DFT results

We ran DFT-r2SCAN on a dilute Cr solute in Hf24CrSi15 (space group Imm2) (remark: with the Cr on Hf) and found that its solution energy E_sol of the solute is 0.60 eV, its dopant ΔH_sol at saturation is 0.68 eV, its solute misfit volume ΔV is -6.0 Å^3 and its solute-vacancy binding energy is 0.48 eV.